crystal	system	method	remark	initial-state O 1s core-level shift (CLS) from the mean O binding energy in the defect-free film [eV]	initial-state contribution to the O 1s binding energy shift, referenced to the same atom with no defect present [eV]
amorphous InGaZnO4 generated with a cooling rate of 3 K/ps	O atom (bonded to 1 In and 2 Ga; to 2 In and 2 Ga without the defect; 3.35 Å from the defect) at an O vacancy (charge +2; the missing O was bonded to 3 Ga; nearest metals Ga at 1.7 Å, Ga at 2.1 Å, Ga at 2.7 Å, Ga at 2.7 Å and In at 3.3 Å)	r²SCAN	not checked against measurements; a learned potential made the glass; includes a lasting rearrangement of the glass; without the cell's charged background, about 0.2 eV higher per unit of positive charge; with the core hole its sign may differ	0.71	-0.01